{"compound": "single Mn adatom on the Ta(100) surface", "method": "r²SCAN+rVV10", "remark": "this method missed its lab check on metal adatoms; functionals disagree on its spin", "energy of adsorption from the free atom (negative for stable adsorption) [eV]": -3.351}